Computed values

## KFeTiS3 (Cmcm, No. 63)
r2SCAN results
average iron spin moment with its induced spin polarisation included: 3 Bohr magnetons

## pyrochlore neodymium ruthenate
r2SCAN results
average ruthenium spin moment with its induced spin polarisation included: 1.85 Bohr magnetons

## MoFeP (Pnma, No. 62)
r2SCAN results
average molybdenum spin moment with its induced spin polarisation included: 0.80 Bohr magnetons

## Rb2RuCl4F2 (C2/m, No. 12)
r2SCAN+rVV10 results
average ruthenium spin moment with its induced spin polarisation included: 2 Bohr magnetons

## Ba2MnO4 (Pnma, No. 62)
r2SCAN+U results
average manganese spin moment with its induced spin polarisation included: 3 Bohr magnetons

## GaVF6 (R-3, No. 148)
r2SCAN+U results
average vanadium spin moment with its induced spin polarisation included: 2 Bohr magnetons

## Sr2MnRhO6 (I4/m, No. 87)
r2SCAN results
average manganese spin moment with its induced spin polarisation included: 4.09 Bohr magnetons

## A15 V3Au
r2SCAN results
average vanadium spin moment with its induced spin polarisation included: 1.49 Bohr magnetons

## NaCa3IrO6 (R-3c, No. 167)
r2SCAN results
average iridium spin moment with its induced spin polarisation included: 1.92 Bohr magnetons

## NaNiH3 (Pm-3m, No. 221)
r2SCAN results
remark: With all its spins parallel, the crystal lies 53 meV per spin above this order in r2SCAN, which is far less than in the model. So its spins don't follow the model, and none of these values can be relied on
average nickel spin moment with its induced spin polarisation included: 0.88 Bohr magnetons

## CrTiF6 (C2/m)
r2SCAN+U results
average chromium spin moment with its induced spin polarisation included: 3 Bohr magnetons
average titanium spin moment with its induced spin polarisation included: 1 Bohr magnetons

## Na2Co(PO4)F (Pbcn, No. 60)
r2SCAN+U results
average cobalt spin moment with its induced spin polarisation included: 3 Bohr magnetons

## CsGdCl4 (P-1)
r2SCAN+rVV10 results
average gadolinium spin moment with its induced spin polarisation included: 7 Bohr magnetons

## Na3Mg2FeO6 (C2/m, No. 12)
r2SCAN+U results
average iron spin moment with its induced spin polarisation included: 3 Bohr magnetons

## Mn2PtI8 (C2/m, No. 12)
r2SCAN+U+rVV10 results
average manganese spin moment with its induced spin polarisation included: 5 Bohr magnetons

## PdAu2F8 (P21/c)
r2SCAN results
average palladium spin moment with its induced spin polarisation included: 2 Bohr magnetons